We ran r²SCAN on the 121Sb Mössbauer spectrum of Ni2CoSbO6 (P1) and found that its antimony isomer shift referenced to InSb is 7.07 mm/s, its Mössbauer quadrupole coupling of antimony is -2.54 mm/s, its principal component of the electric field gradient at the antimony site is 5.79 ×10²¹ V/m² and its (Vxx − Vyy)/Vzz at the Sb site is 0.24.
When the 121Sb nuclear gamma resonance (NGR) spectrum of AgCuSbO4 (Imma, No. 74) is calculated with r²SCAN, the antimony isomer shift referenced to InSb is 6.93 mm/s, the Mössbauer quadrupole coupling of antimony is -4.12 mm/s, the principal component of the electric field gradient at the antimony site is 9.41 ×10²¹ V/m² and the (Vxx − Vyy)/Vzz at the Sb site is 0.71.
When the 121Sb Mössbauer spectrum of Na2TlSbS4 (P-421c) is calculated with r2SCAN+rVV10, the antimony isomer shift referenced to InSb is 2.67 mm/s, the Mössbauer quadrupole coupling of antimony is -0.48 mm/s, the principal component of the electric field gradient at the antimony site is 1.10 ×10²¹ V/m² and the (Vxx − Vyy)/Vzz at the Sb site is 0.00.
We ran r²SCAN on the 121Sb nuclear gamma resonance (NGR) spectrum of Pd3Bi2Sb (Cmcm, No. 63) and found that its antimony isomer shift referenced to InSb is -0.26 mm/s, its Mössbauer quadrupole coupling of antimony is 1.29 mm/s, its principal component of the electric field gradient at the antimony site is -2.94 ×10²¹ V/m² and its (Vxx − Vyy)/Vzz at the Sb site is 0.24.